Ti4CrMoN6 (space group C2/m, #12) by MACE-MPA-0 (machine-learned potential) (remark: doubtful: the cell and its end members may not have kept one structure) -> mixing enthalpy with respect to Immm Ti2CrN3 and Immm Ti2MoN3 4.633 meV/atom